Computed values

formula & symmetry & method & remark & formation energy [eV/atom] \\
\hline
HfV$_3$Si$_2$C$_6$ & P3m1, No. 156 & MACE-MPA-0 (machine-learned potential) & - & -0.02 \\
ordered VMo$_{0.5}$W$_{0.5}$O$_5$ & P$\bar{4}$, No. 81 & DFT (LDA) & not the ground state; doubtful: it includes the strain energy of another functional's geometry & -2.41 \\
BePb$_2$SnTe$_4$ & P2/m, No. 10 & AM05 & doubtful: it includes the strain energy of another functional's geometry & -0.14 \\
ordered Al$_{0.5}$In$_{0.5}$SiS$_3$ & Cm, No. 8 & HSE06+D3(BJ) & - & -0.84 \\
NbTi$_3$C$_2$ & Pm, No. 6 & r²SCAN+SOC & - & -0.72 \\
Nb$_3$IrRu$_2$ & P4/mmm, No. 123 & PET-OMat-S (machine-learned potential) & - & -0.25 \\
Cs2InP & Amm2 & DFT-PBEsol & - & -0.27 \\
ordered AlAs$_{0.25}$P$_{0.75}$ & P3m1, No. 156 & DFT-PBEsol & - & -0.53 \\
CaMgO$_2$ & P3$_1$21, No. 152 & r²SCAN+D3(BJ)-ATM & - & -2.93 \\
KRhTe2 & P-3m1 & DFT-r2SCAN & - & -0.75 \\
LuAuO2 & P63/mmc & SevenNet-l3i5 (machine-learned potential) & - & -2.30 \\
ZrNiCu$_4$ & F$\bar{4}$3m, No. 216 & PET-OMat-S (machine-learned potential) & - & -0.14 \\